Calculated properties

r2SCAN+rVV10 predicts that the reaction AlCl3(g) → AlCl2* + Cl* (dissociative adsorption; AlCl2 goes to the N atom and Cl to the In atom) at two bonded surface atoms (bare In and bare N) on bare InN(10-10) surface (lateral cell area of 1.61 nm²) (remark: this method missed its lab check on barriers; the saddle may be that of another motion) has an E_a from the adsorbed state of 0.53 eV, an apparent activation energy (TS relative to the separated reactants) of -3.29 eV and a reverse barrier height E_b,rev of 0.90 eV.

B2GP-PLYP-D3(BJ)//ωB97X-D3(BJ) gives the gas-phase dissociative ionization e⁻ + PtCl2(cod) → PtCl(cod) + Cl⁺ + 2 e⁻ (cod: 1,5-cyclooctadiene) (remark: not checked against measurements) a minimum energy thermochemically required for the reaction at 0 K of 16.60 eV.